{"formula": "hexagonal Ti3Cu2In3", "sg": "P-62m", "case": "+0.8% biaxial strain in the (0001) plane", "xc": "rVV10", "magnetization M [μ_B/atom]": 0.04}
{"formula": "rhombohedral MnCr2GeS6", "sg": "R3", "case": "R3 order with 100% unlike pairs", "xc": "r2SCAN-L", "magnetization M [μ_B/atom]": 1.08}